DFT results

When In3Sr2Ge2 (#12) is calculated with r2SCAN, the ε″ (interband, 3 eV) is 10 and the ε″ (interband, 5 eV) is 4.3. When Ti2V3Si4 (P21/c) is calculated with r2SCAN, the mean Bader charge on titanium atoms is 1.32 e, the mean Bader charge on vanadium atoms is 0.80 e and the mean Bader charge on silicon atoms is -1.26 e. When Ga2InAuBa (#44) is calculated with r2SCAN, the Fermi-level DOS projected onto Ba 5d orbitals (per eV per Ba atom) is 0.45, the Fermi-level DOS projected onto Au 5d orbitals (per eV per Au atom) is 0.086, the Fermi-level DOS projected onto In 5s orbitals (per eV per In atom) is 0.070, the Fermi-level DOS projected onto In 5p orbitals (per eV per In atom) is 0.37, the Fermi-level DOS projected onto Ga 4s orbitals (per eV per Ga atom) is 0.058 and the Fermi-level DOS projected onto Ga 4p orbitals (per eV per Ga atom) is 0.36. When ordered SrAu2In0.5Al1.5 (#115) is calculated with r2SCAN, the magnitude of e²qQ/h at the In site is 61.8 MHz and the In NQR frequency ν_NQR (highest line) is 10.3 MHz. We ran r2SCAN on Bi2MnSc6 (#189) and found that its density of states at the Fermi level with spin-orbit coupling is 0.42 per eV per atom. When SrIrF6·2H2O (#14) is calculated with r2SCAN shifted to the HSE06 gap, the n (λ = 589 nm, E nearly ⊥ bc) is 1.57, the refractive index along the b axis at 589 nm is 1.58 and the refractive index at 589 nm at 9° to the c axis is 1.63. We ran r2SCAN on Pt3Ge2 (#63) and found that its enthalpy of formation is -0.4 eV atom⁻¹. When ZnCsBr3 (#12) is calculated with r2SCAN+rVV10, the electric field gradient V_zz at Cs is 3.82 ×10²¹ V/m², the η of the EFG at Cs is 0.59, the magnitude of e²qQ/h at the Cs site is 0.316 MHz, the Cs NQR frequency ν_NQR (highest line) is 0.065 MHz, the electric field gradient V_zz at Zn is 3.51 ×10²¹ V/m² and the η of the EFG at Zn is 0.83.